formula & symmetry & theory & result & experiment \\
\hline
monoclinic RbLiZn$_3$O$_4$ & Cm & r²SCAN & conduction-band effective mass 18° off the bc-plane normal 0.30 m_0; b-axis electron effective mass 0.31 m_0; m$_e$* (18° from [001]) 0.38 m_0 & - \\
tetragonal ordered LaNi$_2$Sb$_{1.5}$As$_{0.5}$ & P$\bar{4}$m2 & r²SCAN & product of resistivity and electron mean free path along the least favourable axis 43.7 ×10⁻¹⁶ Ω m² & - \\
monoclinic C$_{17}$H$_{16}$O$_2$ & P2$_1$ & r2SCAN+rVV10 shifted to the HSE06 gap & refractive index n$_b$ at 589 nm 1.76; RI at 589 nm (11° from the c axis) 1.81; real part of the refractive index at 589 nm with the electric field 18° off the a axis 1.90 & - \\
U2Np3O10 & P-1 & r2SCAN+U & energy above the convex hull 0.0 meV atom⁻¹; density ρ 11.01 g cm⁻³ & - \\
tetragonal Sr$_2$IrPd$_3$Sn$_4$ & P$\bar{4}$m2 & r²SCAN & shear modulus 22.6 GPa; modulus of elasticity 62.4 GPa; lateral contraction ratio ν 0.38; density ρ 8.41 g cm⁻³; bulk modulus 83.4 GPa; universal anisotropy index A^U 0.99 & - \\
tetragonal CoPt & P4/nmm & r²SCAN & net spin moment 1.1 μB per atom & CoPt (tetragonal, P4/mmm): saturation moment per atom 1.18 μB \\
Zr2PdSi2 & C2/m & r²SCAN & mean Bader charge on zirconium atoms 1.44 e; mean Bader charge on palladium atoms -1.12 e; mean Bader charge on silicon atoms -0.88 e & - \\
CsCoAmSe3 & Cmcm & HSE & computed bandgap 0.7 eV & - \\
Sc5PdIn4 & P4/mmm & r²SCAN & reflectance (λ = 450 nm) 49 %; reflectance (λ = 550 nm) 48 %; reflectance (λ = 633 nm) 46 %; reflectance (λ = 650 nm) 47 % & - \\
orthorhombic NbV$_2$As$_3$ & Pmc2$_1$ & r²SCAN & formation energy from the elements -0.6 eV atom⁻¹ & - \\
hexagonal KBaLaF$_6$ & P$\bar{6}$ & r²SCAN & electric field gradient V$_{zz}$ at K 2.82 ×10²¹ V/m²; η of the EFG at K 0.00; magnitude of C$_Q$(K) 4.12 MHz; max. NQR freq. (K) 2.06 MHz; electric field gradient V$_{zz}$ at Ba 5.30 ×10²¹ V/m²; η of the EFG at Ba 0.00 & - \\
monoclinic C$_{12}$H$_{20}$N$_2$OSi & P2$_1$ & r2SCAN+rVV10 & energy above the convex hull 208 meV atom⁻¹; cohesive energy (E$_{coh}$) 4.51 eV atom⁻¹; density ρ 1.35 g cm⁻³ & - \\